Calculated properties

| formula | space group | system | theory | remark | result |
|---|---|---|---|---|---|
| MgCdTe2 | P-4m2 | Te on Cd's site | r2SCAN+rVV10 with HSE06 band edges | further charges may be stable | unpaired electrons (charge +2) 0.00; unpaired electrons (charge +1) 1; unpaired electrons (charge 0) 0.00; unpaired electrons (charge -2) 0.00 |
| orthorhombic NaNb₃O₈ (sodium niobium oxide) | Ibam, orthorhombic | (110)-oriented surface, O termination above O and 2 O, from the bulk band edges | HSE06 | - | electron affinity 5.41 eV |
| Sc5Hf3N8 | R-3m | (10-11) surface, ending in half a plane of Sc2Hf2 over 4 N | r²SCAN | - | work function 3.86 eV |
| cubic Mn₂Fe₂₁B₆ (manganese iron boride) | Fm3̄m, cubic | (110)-oriented surface, Fe termination above 4 Fe and, on the other side, Mn₂Fe₇B₂ termination above Fe | r²SCAN | - | mean surface energy 2.54 J/m²; mean tensile surface stress averaged over directions 1.9 N/m |